Computed values

Compound, Case, Method, Remark, Result
gas-phase reaction BMe2(NEtMe) → BHMe2 + MeN=CHMe, -, r2SCAN-D4//PBE0-D3(BJ), not checked against measurements, enthalpy of reaction at 298 K 205.6 kJ mol⁻¹
the gas-phase ligand exchange NbCl5 + AlH3 → NbHCl4 + AlH2Cl, -, CCSD(T)//ωB97X-D3(BJ), not checked against measurements, ΔH_rxn at 298 K -63.1 kJ mol⁻¹
gas-phase reaction Mg(OiPr)2 + NH3 → Mg(NH2)(OiPr) + iPrOH, -, ωB97M-V//PBE0-D3(BJ), not checked against measurements, enthalpy of reaction at 298 K 57.3 kJ mol⁻¹; ΔG_rxn at 298 K and 1 bar 46 kJ mol⁻¹; ΔG_rxn at 500 K and 1 bar 37 kJ mol⁻¹; ΔG_rxn at 700 K and 1 bar 26 kJ mol⁻¹
oxidative addition reaction Ir(acac)(g) + CH3CH2I(g) → Ir(C2H5)(acac)I(g), acac: acetylacetonate, PBE0-D3(BJ)//ωB97X-D3(BJ), the same calculation in ωB97M-V missed its lab check on transition metals' reaction enthalpies, ΔH_rxn at 298 K -355.0 kJ mol⁻¹